Calculated properties

Within HISS, P on Si's site with added H near the interface of Si3N4 on Si(001) (1.2 Å into the Si from interface 1) (remark: one site in one model; not checked against measurements) is found to have a reaction energy ΔE for passivation with a reservoir of H2 molecules (Fermi level in the middle of the silicon band gap, negative when exothermic) of 0.05 eV.